We ran DFT-PBEsol on the band of the Al-O stretch of OH bonded to Al (mixed with the bend of OH bonded to Al; motion of the slab's own bonds; the 2nd highest in wavenumber of 3 such; one mode per cell) on amorphous Al2O3 with 7.2 OH per nm² (1.1 nm² cell) (remark: not checked against measurements; one small patch, and a learned potential made the glass; rough, from few k-points) and found that its infrared intensity (per cell, summed over both in-plane directions) is 94 km/mol. When the third intermediate in the aqueous cleavage of the Si-O bond of Si(NHSiH3)2(OH)-OSiH3 (a cluster model of silicon oxynitride) by H3PO4 (3 further explicit waters, etchant at 1 mol/L, associative path; at this point: adduct) is calculated with ωB97M-V/SMD//B3LYP-D4, the Si-O Wiberg bond order (bond to the leaving group) is 0.61, the intrinsic atomic orbital charge on the central Si is 1.77 e and the intrinsic atomic orbital charge on the leaving O is -1.03 e. When interstitial H (charge 0; with a neutral H atom or a hole on O) in amorphous-phase InGaZnO$_{4}$ is calculated with LAK on r²SCAN geometries (remark: not checked against measurements; a learned potential made the glass; such forms are almost never the stable ones; some sites aren't minima in HSE06; most sites ionize in HSE06), the standard deviation of the whole ESR pattern from In, Ga and H hyperfine splittings (mean over 17 sites) is 18.4 mT, the standard deviation of the whole ESR pattern from In, Ga and H hyperfine splittings (lowest of 17 sites) is 8.4 mT, the standard deviation of the whole ESR pattern from In, Ga and H hyperfine splittings (highest of 17 sites) is 24.4 mT and the scatter (1σ) of the standard deviation of the whole ESR pattern from In, Ga and H hyperfine splittings (over 17 sites) is 3.6 mT. When rock salt AlN with Er on 25% of the cation sites (stress-free, one quasi-random Al36Er12N48 cell) is calculated with DFT-r2SCAN (remark: the same calculation in r2SCAN+rVV10 missed its lab check), the energy relative to the wurtzite phase is 380.5 meV per formula unit. When gaseous Sc(vinyl)Cl2⁺ (doublet, rearranged, cation of: dichloro(vinyl)scandium) is calculated with ωB97X-D3(BJ), the zero-point energy is 1.131 eV, the lowest harmonic wavenumber is 54 cm-1 and the highest harmonic wavenumber is 3190 cm-1. When the reaction of [Zr(OH)$_{4}$(H$_{2}$O)$_{2}$] with C$_{2}$F$_{3}$O$_{2}$⁻ and H⁺ in water to give [Zr(C$_{2}$F$_{3}$O$_{2}$)(OH)$_{3}$(H$_{2}$O)$_{2}$] and H$_{2}$O (ligand, in any protonation state: trifluoroacetate) is calculated with PBE0-D3(BJ)/SMD//B3LYP-D4 with no outer waters and a literature proton hydration energy (remark: not checked against measurements, and ωB97M-V/SMD's mean absolute error on binding constants is 8.1 log units), the log10 of the equilibrium constant at 25 °C is 8.6. When the gas-phase dissociation InEt2(hmds)⁻ → InEt(hmds)⁻ + C2H5 (hmds: bis(trimethylsilyl)amido) is calculated with ωB97M-V//ωB97X-D3(BJ) (remark: not checked against measurements), the dissociation energy at 0 K is 1.25 eV. We ran optB86b-vdW on a bilayer of H-MoSTe (Te-Mo-S from the bottom) on WSe2 in AbA CbC stacking (sites lettered from the bottom, anions in capitals, strained to a common lattice) (remark: not checked against measurements) and found that its valence band maximum relative to the vacuum above is -6.127 eV and its conduction band minimum relative to the vacuum above is -5.117 eV. We ran ωB97M-V//PBE0-D3(BJ) on the gas-phase reaction Y(dmap)3 + H2O → Y(OH)(dmap)2 + Hdmap (dmap: 1-dimethylamino-2-propoxo) (remark: not checked against measurements) and found that its reaction enthalpy at 298 K is 47.1 kJ/mol, its Gibbs energy of reaction at 298 K and 1 bar is 27 kJ/mol, its Gibbs energy of reaction at 500 K and 1 bar is 13 kJ/mol and its Gibbs energy of reaction at 700 K and 1 bar is -2 kJ/mol. We ran DFT-r2SCAN on an In atom (bonded to 5 O; to 6 O without the defect; 2.61 Å from the defect) at an O vacancy (charge 0; the missing O was bonded to 2 In and 3 Zn; nearest metals Zn at 1.7 Å, In at 2.0 Å, Zn at 2.2 Å, Zn at 2.6 Å and In at 2.6 Å) in a-InZnO (In:Zn = 1:1) (remark: not checked against measurements; a learned potential made the glass; with the core hole its sign may differ) and found that its initial-state In 1s binding-energy shift (relative to its element's mean in the defect-free film) is -0.05 eV and its initial-state In 1s binding-energy shift (relative to the same atom without the defect) is 0.29 eV. We ran rev-vdW-DF2 on atomic F adsorbed on Ru(0001) precovered with 5.9 N per nm² (1.02 nm² cell) and found that its net Bader charge on the adsorbate is -0.58 e, its work function change on adsorption is 0.34 eV and its highest harmonic wavenumber of the adsorbate is 498 cm-1. We ran a collision-limit estimate on ωB97M-V//PBE0-D3(BJ) on the gas-phase reaction [Ga(OH)]2 → 2 Ga(OH) (remark: not checked against measurements) and found that its log10 of an upper bound on the high-pressure rate constant in s⁻¹ (200 °C) is 5.6, its log10 of an upper bound on the high-pressure rate constant in s⁻¹ (300 °C) is 7.7 and its log10 of an upper bound on the high-pressure rate constant in s⁻¹ (400 °C) is 9.2. We ran r²SCAN on HSE06 geometries on $\mathrm{C_{i}}$ in zinc-blende Si$_{0.5}$Ge$_{0.5}$ (an ordered alloy, charge -1, spin 1/2, about Cs symmetry, nucleus: Ge with 1 C at 1.88 Å and 2 Si at 2.32 Å, with the most spin) (remark: the isotropic part lacks core polarization) and found that its isotropic ⁷³Ge hyperfine coupling a is -48.5 MHz and its axial ⁷³Ge hyperfine coupling b (A∥ = a + 2b) is -21.6 MHz. We ran r²SCAN-D4//ωB97X-D3(BJ) on the gas-phase ion-pair formation e⁻ + HBr → Br⁻ + H⁺ + e⁻ (remark: not checked against measurements) and found that its thermochemical threshold energy at 0 K is 13.97 eV. We ran a collision-limit estimate on CCSD(T)//PBE0-D3(BJ) on the gas-phase reaction SnH2(NH2Me) → SnH2 + MeNH2 (remark: not checked against measurements) and found that its log10 of an upper bound on the high-pressure rate constant in s⁻¹ (200 °C) is 6.7, its log10 of an upper bound on the high-pressure rate constant in s⁻¹ (300 °C) is 8.5 and its log10 of an upper bound on the high-pressure rate constant in s⁻¹ (400 °C) is 9.7. When the Ag/o-HfO$_{2}$/Ag stack in short circuit ((001)-oriented Pca2_1 film, (111)-oriented metal) (8 cation planes thick, fcc Ag strained to fit the film, abrupt single-domain model, polarization counted from cubic fluorite, at the interface that the polarization points toward) is calculated with r²SCAN+rVV10 (remark: not checked against measurements), the areal density of contacts from the film's O to the electrode's Ag is 3.8 per nm², the shortest length of contacts from the film's O to the electrode's Ag is 2.46 Å, the mean length of contacts from the film's O to the electrode's Ag is 2.46 Å, the areal density of contacts from the film's Hf to the electrode's Ag is 22.9 per nm², the shortest length of contacts from the film's Hf to the electrode's Ag is 2.94 Å and the mean length of contacts from the film's Hf to the electrode's Ag is 3.27 Å.